{"formula": "hexagonal scandium oxysulfide", "sg": "P63/mmc", "xc": "r2SCAN", "highest phonon frequency [cm-1]": 624, "mean phonon frequency [cm-1]": 333, "Debye temperature of the mean phonon frequency [K]": 640, "widest phonon gap [cm-1]": 0, "zero point energy [meV/atom]": 62.0, "isochoric specific heat at 298 K [J/(g K)]": 0.646}
{"formula": "tetragonal ordered Mg0.2Hg0.8Se", "sg": "I-4m2", "case": "electrons in the conduction band", "xc": "HSE06 + spin-orbit coupling", "Seebeck coefficient at 900 K (doping 1e+18 per cm³) [μV/K]": -175, "Seebeck coefficient at 900 K (doping 1e+19 per cm³) [μV/K]": -125}
{"formula": "trigonal SrNbAsO6", "sg": "P312", "xc": "r2SCAN", "refractive indices for light polarised (across c)": 2.046, "refractive indices for light polarised (along c)": 1.730}
{"formula": "monoclinic Bi2CoSnO6", "sg": "P21/c", "xc": "r²SCAN+U", "mean phonon frequency (Bi) [cm-1]": 97, "mean phonon frequency (Co) [cm-1]": 190, "mean phonon frequency (Sn) [cm-1]": 208, "mean phonon frequency (O) [cm-1]": 367}